Compound; Symmetry; Case; Method; Remark; Result
InAs; -; S_As center; DD-RSH-CAM; "a further charge may be stable; this method missed its lab check"; "highest stable charge 1 e; lowest stable charge 0.00 e"
molybdenite (MoS2); P63/mmc; K_i center; r²SCAN+rVV10 with HSE06 band edges; a lower state may be missing; "highest stable charge 1 e; lowest stable charge 0.00 e"
alpha-quartz GeO2; P3121; P on Ge's site; r²SCAN with HSE06 band edges; "a further charge may be stable; this method missed its lab check"; "highest stable charge 1 e; lowest stable charge 0.00 e"
tellurantimony (Sb2Te3); -; vanadium substitutional on antimony; r²SCAN+rVV10 with HSE06 band edges; "a further charge may be stable; this method missed its lab check"; "highest stable charge 0.00 e; lowest stable charge -1 e"
diamond (C); -; Pt_C center; r²SCAN with HSE06 band edges; -; "highest stable charge 2 e; lowest stable charge -1 e"
tetragonal SnO; -; W_i center; r²SCAN+rVV10 with HSE06 band edges; "a lower state may be missing; this method missed its lab check"; "highest stable charge 1 e; lowest stable charge 0.00 e"
rhombohedral BaTiO3; -; Ga_Ba center; r²SCAN with HSE06 band edges; this method missed its lab check; "highest stable charge 1 e; lowest stable charge -1 e"
ordered Ge0.25Si0.75; P-4m2; Zn_i center, alloy with ordered site occupancies; HSE06; "a further charge may be stable; a charge may not be stable; a lower state may be missing; this method missed its lab check"; highest stable charge 2 e
greenockite (CdS); -; Sn_Cd center; HSE06; a further charge may be stable; "highest stable charge 2 e; lowest stable charge 0.00 e"
CuAu-ordered GaAlAs2; P-4m2; interstitial P, an ordered alloy; HSE06; "a lower state may be missing; a further charge may be stable; this method missed its lab check"; "highest stable charge 1 e; lowest stable charge -1 e"
ordered Hf0.5Zr0.5O2; P21; Si_i center, alloy with ordered site occupancies; DD-RSH-CAM; "a lower state may be missing; a further charge may be stable; this method missed its lab check"; "highest stable charge 4 e; lowest stable charge -4 e"
rutile TiO2; -; Ru_Ti center; DD-RSH-CAM; -; "highest stable charge 3 e; lowest stable charge -2 e"
GaAl7N8; Cm; Hf on Ga's site, an ordered alloy; DD-RSH-CAM; "a lower state may be missing; a further charge may be stable; this method missed its lab check"; highest stable charge 1 e
PbZrO3; Pbam; Sn_Pb center, Wyckoff site 4g, coordinated by 4 O atoms, average bond length 2.50 Å; HSE06; -; highest stable charge 2 e
α-GeSe; Pnma; Ta on Ge's site; HSE06; "a charge may not be stable; a further charge may be stable"; "highest stable charge 3 e; lowest stable charge -2 e"
Al7BN8; Cm; Zn_Al center, chemically ordered alloy, 4b site, 4 N neighbors, mean bond length 1.90 Å; HSE06; "a charge may not be stable; a further charge may be stable; not checked against measurements"; highest stable charge 3 e
zinc blende AlP; -; Fe_Al center; r²SCAN with HSE06 band edges; "a further charge may be stable; this method missed its lab check"; "highest stable charge 0.00 e; lowest stable charge -1 e"
orthorhombic YF3; -; Sn_Y center; r²SCAN with HSE06 band edges; this method missed its lab check; highest stable charge 1 e
tausonite (SrTiO3); -; Si_i center; DD-RSH-CAM; "a further charge may be stable; a lower state may be missing; this method missed its lab check"; "highest stable charge 4 e; lowest stable charge 0.00 e"
InAl7N8; Cm; interstitial Zn, an ordered alloy; HSE06; "a further charge may be stable; a lower state may be missing; this method missed its lab check"; "highest stable charge 2 e; lowest stable charge 0.00 e"
corundum (Al2O3); -; Ti_i center; DD-RSH-CAM; "a lower state may be missing; the guest may have taken a host atom's site; a further charge may be stable; this method missed its lab check"; highest stable charge 4 e
wurtzite BeO; P63mc; Cu on Be's site; r²SCAN with HSE06 band edges; "the carriers may be the host's own; a charge may not be stable; this method missed its lab check"; highest stable charge 2 e
2H-WS2; P63/mmc; B_S center; r²SCAN+rVV10 with HSE06 band edges; -; "highest stable charge 0.00 e; lowest stable charge -1 e"
monoclinic Ga2O3; -; N_i center; r²SCAN with HSE06 band edges; "a lower state may be missing; a further charge may be stable"; "highest stable charge 3 e; lowest stable charge -1 e"
c-BN; -; Mg_i center; r²SCAN with HSE06 band edges; "a further charge may be stable; a lower state may be missing"; "highest stable charge 2 e; lowest stable charge 0.00 e"
Ge; -; Na_i center; HSE06; "a lower state may be missing; this method missed its lab check"; "highest stable charge 1 e; lowest stable charge 0.00 e"
GeAsSe; Pnna; interstitial N; r²SCAN+rVV10 with HSE06 band edges; a lower state may be missing; "highest stable charge 1 e; lowest stable charge -1 e"
ZrO2; Pca21; Au on Zr's site; HSE06; -; "highest stable charge 1 e; lowest stable charge -3 e"
N on an outer site of S in free-standing monolayer TiS3; -; -; HSE06; -; "highest stable charge 0.00 e; lowest stable charge -1 e"
2H-MoSe2; P63/mmc; Ta on Mo's site; HSE06; this method missed its lab check; "highest stable charge 0.00 e; lowest stable charge -1 e"
ZnSe; -; Ru_Zn center; r²SCAN with HSE06 band edges; -; "highest stable charge 2 e; lowest stable charge -1 e"
rutile SnO2; P42/mnm; Ni on Sn's site; DD-RSH-CAM; this method missed its lab check; "highest stable charge 2 e; lowest stable charge -2 e"